First-principles data

| crystal | symmetry | method | V/N [Å^3/atom] |
|---|---|---|---|
| CsLaMo2O8 | P-3m1, no. 164 | GGA-PBEsol | 22 |